| Crystal | Symmetry | Theory | Theoretical band-gap energy [eV] |
|---|---|---|---|
| AlHf4N3 (aluminum hafnium nitride) | P6_3/mmc | PBEsol | 0.0 |
| Ag2BeGeS4 | I-4 | DD-r2SCANH with spin-orbit coupling | 3.0 |
| Tl2HgSiTe4 | I-42m | HSE06 | 0.9 |
| TaNiP (tantalum nickel phosphide) | Pnma | HSE06 | 0.0 |
| Tl2ZrS3 (thallium zirconium sulfide) | P2_1/m | HSE06 | 1.4 |
| PuNbO4 | C2/c | HSE06 | 2.6 |
| Y7WSi8O28 | P1 | HSE06 | 3.2 |
| Sc-Ni-Al compound Sc4NiAl | F-43m | r2SCAN | 0.0 |
| TaRu2 | Pnma | HSE06 | 0.0 |
| LaGaGe2O7 | P2_1/c | HSE06 | 4.9 |
| La2Al3 | Cmce | r2SCAN | 0.0 |
| sulfospurrite (Ca5Si2O8(SO4)) | - | HSE06 | 6.2 |